Simulation summary

| Formula | Symmetry | Functional | Interband imaginary permittivity ε″ at 3 eV | Interband imaginary permittivity ε″ at 5 eV |
|---|---|---|---|---|
| Sc2Ni2Sn | #127 | DFT-r2SCAN | 14 | 7.4 |
| CaSn | #139 | DFT-r2SCAN | 11 | 6.5 |